First-principles data

When the Fᵢ defect in zinc-blende SiGe (space group F4̄3m) (an ordered alloy, charge +1) is calculated with r2SCAN (remark: such values missed their lab check; metastable, as the same atoms form a lower defect; one k-point can split like atoms by about 0.3 eV), the initial-state Ge 2p core-level binding energy shift relative to the pristine crystal for an atom 2.0 Å from the defect center is 1.23 eV, the initial-state Ge 2p core-level binding energy shift relative to the pristine crystal for an atom 3.1 Å from the defect center is 0.18 eV, the initial-state Ge 2p core-level binding-energy shift relative to the perfect crystal, averaged over 2 atoms 3.2 Å from the defect center is 0.20 eV, the initial-state Ge 2p core-level binding-energy shift relative to the perfect crystal, averaged over 2 atoms 4.0 Å from the defect center is 0.33 eV, the initial-state Ge 2p core-level binding-energy shift relative to the perfect crystal, averaged over 2 atoms 4.1 Å from the defect center is 0.32 eV and the initial-state Ge 2p core-level binding-energy shift relative to the perfect crystal, averaged over 2 atoms 4.2 Å from the defect center is 0.32 eV. When the Cd_Ge defect in alpha-Ge (at the measured lattice, charge -2) is calculated with r2SCAN (remark: such values missed their lab check; one k-point can split like atoms by about 0.3 eV), the initial-state Ge 2p core-level binding-energy shift relative to the perfect crystal, averaged over 4 atoms 2.5 Å from the defect center is -1.09 eV and the initial-state Ge 2p core-level binding-energy shift relative to the perfect crystal, averaged over 12 atoms 4.0 Å from the defect center is -0.49 eV.